Calculated properties

With r²SCAN+rVV10, we obtain for orthorhombic BaZrPo$_3$ (space group Pnma, orthorhombic) a crystallographic density D$_x$ of 7.92 g/cc, an energy relative to competing phases of 30 meV per atom and a cohesive energy per atom of 4.27 eV/atom.

Calculations on orthorhombic BaMgCdAs$_2$ (space group Cmme, orthorhombic) (carriers: both) with HSE06 yield a min[E$_{VB1}$(k) − E$_{VB2}$(k)] for the top two valence bands near the VBM (HSE06) of 0.66 eV, an electron–hole directional contrast (HSE06) of 63.4 and a larger of the average electron and hole effective masses in HSE06 of 0.34 m_0.

With r²SCAN+rVV10, we obtain for trigonal Li$_5$Au$_5$Sb (space group P3m1, trigonal) an atomic volume of 16 Å³ per atom.

With r²SCAN+rVV10, we obtain for AgCuSiTe3 (space group Cc) a net spin moment of 0.0 μB/atom.

With Boltzmann equation in PET-MAD, on a structure that the potential relaxed and DFT didn't, we obtain for hexagonal AuAlO$_2$ (space group P6$_3$/mmc, hexagonal) (temperature: 300) a relative weight of the Wigner coherence term in κ$_{lat}$ at 300 K (BTE with an ML interatomic potential) of 0.45 %, a proportion of heat-carrying phonon scattering due to 4-phonon interactions at 300 K (Peierls-Boltzmann equation, machine-learning force field) of 9.3 %, a κ-weighted median phonon MFP (MLIP, BTE, 300 K) of 69.5 nm, a BTE-calculated a-axis lattice thermal conductivity κ$_L$ at T = 300 K using a machine learning potential (MLP) of 45.05 W m-1 K-1, a phononic thermal conductivity κ$_{ph}$ parallel to the crystallographic b axis at 300 K from the BTE with a machine learning potential (MLP) of 45.05 W m-1 K-1 and a c-axis lattice thermal conductivity at 300 K from the Boltzmann transport equation with a machine-learned potential of 41.82 W m-1 K-1.

With r2SCAN, we obtain for a (10-11) slab of rhombohedral NaGa$_2$As$_2$ (space group R-3m, rhombohedral) a surface energy per unit area of 0.3 J/m^2.

With r²SCAN+rVV10, we obtain for the (021) surface of NaTlGa2Te3 (space group C2/m) (remark: perhaps lowered by a distortion) a surface energy per unit area of 0.4 J/m^2.

Calculations on rhombohedral Mg$_{10}$Cr$_3$S$_{13}$ (space group R3, rhombohedral) with r2SCAN yield a maximum local magnetic moment of 3.51 μ_B, a magnetisation μ$_{0M}$ of 0.00 T and an energy gain of the FM state over the most stable alternative spin configuration of -14 meV per magnetic atom.

With r2SCAN, we obtain for Mg2RuPtIn2 (space group P42/nnm) an atomic volume of 21 Å³ per atom.

Calculations on tetragonal Mg$_4$RhPtAgCd (space group P4/mmm, tetragonal) with r2SCAN yield an atomic volume of 17 Å³ per atom.

With r²SCAN+rVV10, we obtain for a (11-22) slab of trigonal TlIn$_2$I$_3$ (space group P-3m1, trigonal) a surface energy per unit area of 0.2 J/m^2.

Calculations on cubic Na$_6$MgCl$_8$ (space group Fm-3m, cubic) with r²SCAN, quasi-harmonic to first order yield a mean linear thermal expansion coefficient at 300 K from r2SCAN of 34.8 10⁻⁶/K, an average Grüneisen parameter at 300 K (r2SCAN) of 1.41 and a constant-volume thermal pressure coefficient at 300 K from the r2SCAN functional of 2.38 MPa/K.

Calculations on GaTe (space group P-3m1) (temperature: 600, bands: hse06, carriers: holes, doping: 19) with perturbation theory (r²SCAN) yield an ε$_∞$ used in AMSET of 8.8.

Calculations on tetragonal CuZnAuSiTe$_4$ (space group I-4, tetragonal) with HSE06+D3 yield an atomic volume of 27 Å³ per atom.

Calculations on monoclinic Al$_2$SnO$_5$ (space group Cm, monoclinic) with HSEsol yield a calculated band gap of 4.9 eV.

With HSE06, on the structure from r²SCAN, of the electrons alone, at long wavelengths, we obtain for hexagonal K$_6$Ta$_3$Nb$_3$O$_{12}$(BO$_3$)$_4$ (space group P-62m, hexagonal) a HSE06 refractive index of 1.947 and a birefringence at the HSE06 level of 0.059.